* Zn4Se3S (space group Pmn21): r²SCAN+rVV10 mass per unit volume 5.09 g/cm^3, decomposition energy (negative if stable) 8 meV/atom, energy of cohesion 3.10 eV per atom
* PaHfCo2 (space group P21/m): r²SCAN mass per unit volume 13.01 g/cm^3, decomposition energy (negative if stable) 4 meV/atom, energy of cohesion 5.85 eV per atom, electronic DOS g(E_F) 0.49 per eV per atom
* Mg2SCl2 (space group P-3m1): r²SCAN mass per unit volume 2.39 g/cm^3, decomposition energy (negative if stable) 2 meV/atom, energy of cohesion 3.76 eV per atom
* Cu4Mo5O17 (space group P-1): r²SCAN+U mass per unit volume 5.26 g/cm^3, decomposition energy (negative if stable) 16 meV/atom
* Ti4Ni2As3 (space group P21/m): r²SCAN+rVV10 mass per unit volume 6.88 g/cm^3, decomposition energy (negative if stable) 32 meV/atom, energy of cohesion 5.17 eV per atom, electronic DOS g(E_F) 0.66 per eV per atom
* ZrOTe (space group P4/nmm): r²SCAN mass per unit volume 6.28 g/cm^3, decomposition energy (negative if stable) 35 meV/atom, energy of cohesion 5.97 eV per atom
* FeTiO3 (space group Cc): r²SCAN+U mass per unit volume 4.78 g/cm^3, decomposition energy (negative if stable) 25 meV/atom [measured: FeTiO3 (R-3): density = 4.72 g/cm³]
* Mn3Fe3(PO4)4 (space group P21): r²SCAN mass per unit volume 3.86 g/cm^3, decomposition energy (negative if stable) 26 meV/atom, energy of cohesion 5.31 eV per atom
* SrB2O4 (space group Pbcn): r²SCAN mass per unit volume 3.34 g/cm^3, decomposition energy (negative if stable) 7 meV/atom, energy of cohesion 6.56 eV per atom
* Zr4Se (space group P2/c): r²SCAN mass per unit volume 6.23 g/cm^3, decomposition energy (negative if stable) 168 meV/atom, energy of cohesion 5.52 eV per atom, electronic DOS g(E_F) 0.62 per eV per atom
* ScMn6Si6 (space group P6/mmm): r²SCAN mass per unit volume 5.35 g/cm^3, decomposition energy (negative if stable) 2 meV/atom, energy of cohesion 4.38 eV per atom, electronic DOS g(E_F) 0.21 per eV per atom
* Ca4RuN4 (space group P-1): r²SCAN mass per unit volume 3.86 g/cm^3, decomposition energy (negative if stable) 95 meV/atom, energy of cohesion 4.53 eV per atom
* Rb2PdTe2 (space group Immm): r²SCAN mass per unit volume 4.97 g/cm^3, decomposition energy (negative if stable) -26 meV/atom, energy of cohesion 2.98 eV per atom
* ZrSn2Se4 (space group Pbam): r²SCAN+rVV10 mass per unit volume 5.37 g/cm^3, decomposition energy (negative if stable) 38 meV/atom, energy of cohesion 4.30 eV per atom
* AlPSe2S2 (space group P1), no spin: r²SCAN+rVV10 mass per unit volume 2.88 g/cm^3, energy of cohesion 3.69 eV per atom
* KNaMnO2 (space group C2/c): r²SCAN+U mass per unit volume 2.80 g/cm^3, decomposition energy (negative if stable) 85 meV/atom
* Zr2Pd3Cu (space group P4mm): r²SCAN mass per unit volume 9.34 g/cm^3, decomposition energy (negative if stable) -9 meV/atom, energy of cohesion 5.26 eV per atom, electronic DOS g(E_F) 0.30 per eV per atom
* CuV2O6 (space group P-1): r²SCAN mass per unit volume 3.93 g/cm^3, decomposition energy (negative if stable) -5 meV/atom, energy of cohesion 5.49 eV per atom
* D023-ZrGa3 (space group I4/mmm): LDA mass per unit volume 7.68 g/cm^3, decomposition energy (negative if stable) -69 meV/atom, electronic DOS g(E_F) 0.22 per eV per atom
* LiVSiO4 (space group Cmcm): r²SCAN+U mass per unit volume 3.66 g/cm^3, decomposition energy (negative if stable) 9 meV/atom
* V5SiB2 (space group I4/mcm): r²SCAN mass per unit volume 5.71 g/cm^3, decomposition energy (negative if stable) -41 meV/atom, energy of cohesion 5.81 eV per atom, electronic DOS g(E_F) 0.42 per eV per atom
* BiRuTe (space group P21/c): r²SCAN+rVV10 mass per unit volume 10.39 g/cm^3, decomposition energy (negative if stable) -29 meV/atom, energy of cohesion 4.15 eV per atom
* Sr4Te3 (space group Pm-3m): r²SCAN mass per unit volume 4.13 g/cm^3, decomposition energy (negative if stable) 89 meV/atom
* La3BiO7 (space group Cmcm): r²SCAN mass per unit volume 6.96 g/cm^3, decomposition energy (negative if stable) -62 meV/atom, energy of cohesion 6.02 eV per atom